First-principles data

DD-PBE0 predicts that V_O in a-In-Ga-Zn-O (In:Ga:Zn = 4:1:1) (23 sampled electron trap sites, EF at the CBM) (remark: a learned potential made the glass; not checked against measurements) has a share of sites whose stable charge is +2 of 52 % and a share of sites whose stable charge is 0 of 48 %. DFT (r2SCAN) predicts that V_O in a-In-Sn-Zn-O (In:Sn:Zn = 1:1:1) (23 sampled electron trap sites, EF at the CBM) (remark: a learned potential made the glass; not checked against measurements) has a share of sites whose stable charge is +2 of 91 % and a share of sites whose stable charge is 0 of 9 %. hybrid DFT (HSE06) predicts that O-vacancy defect in an a-In-Ta-O film composition of In:Ta = 5:1 (atomic) (11 sampled electron trap sites, EF at the CBM) (remark: a learned potential made the glass; not checked against measurements; single trapped electrons weren't searched, and may be lower in hybrids) has a share of sites whose stable charge is +2 of 73 % and a share of sites whose stable charge is 0 of 27 %.